DFT results

β-silicon nitride, B substituting for N (B(N)), Wyckoff 2c, CN = 3 (Si), d_avg = 1.73 Å / r2SCAN with HSE06 band edges (remark: the host's gap may be too narrow) / (2+/+) level relative to the valence band maximum 0.39 eV / (2+/+) level's depth below the conduction band minimum 5.38 eV / (+/0) level relative to the valence band maximum 1.00 eV / (+/0) level's depth below the conduction band minimum 4.77 eV / (0/-) level relative to the valence band maximum 3.58 eV / (0/-) level's depth below the conduction band minimum 2.19 eV
Ge4Se3S (P-1), Cr at an interstitial site (Cr(i)), alloy with an ordered atomic arrangement / HSE06 (remark: a lower state may be missing; less sure for a partly filled d or f shell; this method missed its lab check) / (2+/+) level relative to the valence band maximum 0.67 eV / (2+/+) level's depth below the conduction band minimum 0.79 eV
interstitial oxygen in amorphous indium gallium zinc oxide (In:Ga:Zn = 3:2:1), site with a peroxo group for q = 0, binding Ga (1.86 Å) and In (2.18 Å) through one O, Ga (2.16 Å) and In (2.17 Å) through the other / HSE06 (remark: a learned potential made the glass; not checked against measurements, and a related check on crystals missed; one site in one model) / (0/2-) level relative to the valence band maximum 1.82 eV
ferroelectric orthorhombic zirconia, Ni at an interstitial site (Ni(i)) / r2SCAN with HSE06 band edges (remark: a lower state may be missing; less sure for a partly filled d or f shell; the host's gap may be too narrow) / (4+/3+) level relative to the valence band maximum 0.82 eV / (4+/3+) level's depth below the conduction band minimum 4.68 eV / (3+/2+) level relative to the valence band maximum 1.22 eV / (3+/2+) level's depth below the conduction band minimum 4.28 eV / (2+/+) level relative to the valence band maximum 2.52 eV / (2+/+) level's depth below the conduction band minimum 2.98 eV
S_Mo point defect in suspended monolayer 2H-MoS2 / rev-vdW-DF2 (remark: such values missed their lab check) / (+/0) level relative to the valence band maximum -0.04 eV / (+/0) level's depth below the conduction band minimum 1.76 eV / charge-state transition energy E(+1/0) on the absolute vacuum scale -6.20 eV / (0/-) level relative to the valence band maximum 1.36 eV / (0/-) level's depth below the conduction band minimum 0.36 eV / charge-state transition energy E(0/-1) on the absolute vacuum scale -4.80 eV
cubic diamond (carbon), vacancy (V(C)), overall spin moment 2 μB when the defect charge is 0, 3 μB when it is -1, metastable arrangement when it is 0 / r²SCAN (remark: this method missed its lab check) / (0/-) level relative to the valence band maximum 1.67 eV / (0/-) level's depth below the conduction band minimum 2.69 eV
α-quartz SiO2 (P3221), interstitial Fe, net spin 4 μB at charge +2 and 3 μB at charge +1 / HSE06 / (2+/+) level relative to the valence band maximum 3.70 eV / (2+/+) level's depth below the conduction band minimum 4.12 eV
diamond cubic silicon (Fd-3m), Mg at an interstitial site (Mg(i)), net spin moment: 0 μB for charge +2, 1 μB for charge +1 / DD-r2SCAN (remark: depends on the cell's size) / (2+/+) level relative to the valence band maximum 0.85 eV / (2+/+) level's depth below the conduction band minimum 0.29 eV [experiment: Si (Fd-3m): defect level below the conduction band 108 meV (single crystal, for Mg, interstitial double donor, neutral Mg0 (0/+), optical absorption), defect level below the conduction band 256.5 meV (for Mg, double donor, interstitial, singly ionised Mg+)]
B4C (boron carbide) (Cm), Mo at an interstitial site (Mo(i)) / HSE06 (remark: a lower state may be missing; less sure for a partly filled d or f shell; a charge may not be stable; the host's gap may be too narrow; this method missed its lab check) / (2+/+) level relative to the valence band maximum 1.24 eV / (2+/+) level's depth below the conduction band minimum 2.56 eV / (+/0) level relative to the valence band maximum 1.43 eV / (+/0) level's depth below the conduction band minimum 2.36 eV
monoclinic hafnium oxide, Sr substituting for Hf (Sr(Hf)), overall spin moment 0 μB when the defect charge is 0, 1 μB when it is -1, metastable arrangement when it is 0 / r²SCAN (remark: one charge is never the lowest (negative U); this method missed its lab check) / (0/-) level relative to the valence band maximum 0.18 eV / (0/-) level's depth below the conduction band minimum 4.41 eV
cuprite (cuprous oxide), H at an interstitial site (H(i)) / r2SCAN with HSE06 band edges (remark: spin-orbit coupling matters here, and is left out; the carriers probably lie mostly on the host's atoms) / (+/0) level relative to the valence band maximum 0.89 eV / (+/0) level's depth below the conduction band minimum 1.15 eV / (0/-) level relative to the valence band maximum 1.65 eV / (0/-) level's depth below the conduction band minimum 0.38 eV
4H-silicon carbide, Os substituting for Si (Os(Si)), quasi-cubic (k) Si site, total magnetic moment 1 μB for q = +1 and 0 μB for q = 0, metastable configuration for q = 0 / HSE06 / (+/0) level relative to the valence band maximum 1.11 eV / (+/0) level's depth below the conduction band minimum 2.03 eV
A-lanthanum oxide, Mo substituting for La (Mo(La)) / HSE06 (remark: less sure for a partly filled d or f shell; r2SCAN misplaces the host's 4f levels; the carriers may be the host's own; a charge may not be stable; the host's gap may be too narrow) / (4+/3+) level relative to the valence band maximum 0.53 eV / (4+/3+) level's depth below the conduction band minimum 4.75 eV
zinc-blende ZnSe (F-43m), Sb on Zn's site / r2SCAN with HSE06 band edges (remark: a charge may not be stable; the host's gap may be too narrow) / (0/-) level relative to the valence band maximum 2.41 eV / (0/-) level's depth below the conduction band minimum 0.01 eV [experiment: ZnSe (F-43m): defect level above the valence band 0.7 eV (for Sb, acceptor), defect level above the valence band 1.3 eV (for Sb, acceptor)]
YAl3N4 (Cm), La on Al's site, an ordered alloy, on the 2a site with 4 N neighbours at a mean 1.96 Å / DD-RSH-CAM (remark: less sure for a partly filled d or f shell; a charge may not be stable; the carriers may be the host's own) / (0/3-) level relative to the valence band maximum 4.12 eV / (0/3-) level's depth below the conduction band minimum 0.15 eV
Mo interstitial in a-Ga2O3, averaged over the lowest-energy site in each cell / r²SCAN (remark: not checked against measurements; a learned potential made the glass) / (5+/4+) level relative to the valence band maximum 0.62 eV / (4+/3+) level relative to the valence band maximum 1.33 eV